| compound | symmetry | functional | remark | modulus of rigidity (Hill average) [GPa] | Young's modulus (Voigt–Reuss–Hill average) [GPa] | Poisson's ratio ν<sub>H</sub> in the Hill approximation | longitudinal wave speed c<sub>L</sub> in a polycrystal [km s⁻¹] | v<sub>t</sub> (polycrystal) [km s⁻¹] | Debye temperature (elastic) [K] |
|---|---|---|---|---|---|---|---|---|---|
| CaSF<sub>6</sub> | C2 | PET-MAD-S 1.6+D3(BJ) (machine-learned potential) | doubtful: it relaxed to a cell whose proportions differ from the given one's by over 8% | 14.30 | 37.03 | 0.294 | 4.108 | 2.217 | 311.2 |